First-principles data

1. Pt7Co (space group #225), Ir_{Co}, substituted fraction x = 1/4: DFT (PBEsol) density of states within about 0.4 eV of the Fermi level 1.415 states/eV per atom, spin polarisation near the Fermi level -19.26 %, largest spin moment on one atom 2.080 μB
2. Mo3TaSe8 (space group #6): DFT (r2SCAN) (remark: doubtful: the average over energy may be far from the value at the Fermi level itself, and can even change the other way) density of states within about 0.4 eV of the Fermi level 0.306 states/eV per atom